Simulation summary

Within HSE06, orthorhombic CdCs2Pb (Cmcm) is found to have a calculated smallest direct gap of 0.610 eV. Within PBEsol, monoclinic O6Ta2Ti (C2/m) (C2/m-ordered, unlike-pair fraction 67%) (remark: doubtful) is found to have a formation energy of -2.87 eV per atom. Within PBEsol, tetragonal LiPt2Zr (P4/mmm) (remark: doubtful) is found to have a bulk modulus of 157 GPa. cubic perovskite BaNpO3 was studied in r2SCAN, where its largest spin moment on one atom equals 3.107 μB. Within MACE-MPA-0 (machine-learned potential), trigonal Ga3N2P2Sb (P3m1) is found to have a shear modulus (Hill average) of 17.18 GPa, a Young's modulus (Hill average) of 47.81 GPa, an elastic constant C11 of 115.0 GPa, an elastic constant C12 of 64.19 GPa, an elastic constant C13 of 46.39 GPa and an elastic constant C33 of 116.2 GPa. Within PBEsol, orthorhombic ordered In0.5Al0.5P0.5As0.5 (Pmm2) (+3% [001] uniaxial strain) (remark: doubtful) is found to have a static dielectric constant of 13.5. CrRh3 (Pm-3m) was studied in MACE-MPA-0 (machine-learned potential), where its volume equals 13.8 Å³ per atom. ZrIr2Co (P4/mmm) (-2.4% biaxial strain in the (100) plane) was studied in LDA, where its calculated band gap equals 0.00 eV.